Simulation summary

- gas-phase dissociation HfCp(NMe2)2 → HfCp(NMe2) + NMe2: B2GP-PLYP-D3(BJ)//ωB97X-D3(BJ) (remark: not checked against measurements) BDE at 0 K 4.08 eV
- C₅F₁₀O(g) dissociating to CF₃CFC(O)CF₃(g) and CF₃(g), parent molecule: perfluoro(3-methyl-2-butanone): PBE0-D3(BJ)//ωB97X-D3(BJ) (remark: not checked against measurements) BDE at 0 K 3.04 eV
- gas-phase dissociation Ru(MeCp)H → RuH + MeCp: B2GP-PLYP-D3(BJ)//ωB97X-D3(BJ) (remark: not checked against measurements) BDE at 0 K 4.09 eV
- gas-phase dissociation AlMe(AsH3) → Al(AsH3) + CH3: ωB97M-V//ωB97X-D3(BJ) (remark: not checked against measurements) BDE at 0 K 3.03 eV
- unimolecular decomposition of NbBr₅(g) to NbBr₄(g) and Br(g): r2SCAN-D4//ωB97X-D3(BJ) (remark: not checked against measurements) BDE at 0 K 2.39 eV
- gas-phase dissociation BCl(OEt) → BCl + OEt: r2SCAN-D4//ωB97X-D3(BJ) (remark: not checked against measurements; a structure keeps a stray imaginary mode) BDE at 0 K 4.31 eV
- gas-phase dissociation GeMe2Br2 → GeMeBr2 + CH3: r2SCAN-D4//ωB97X-D3(BJ) (remark: not checked against measurements) BDE at 0 K 3.00 eV
- unimolecular decomposition of WClBr₄(g) to WClBr₃(g) and Br(g): r2SCAN-D4//ωB97X-D3(BJ) (remark: not checked against measurements) BDE at 0 K 2.22 eV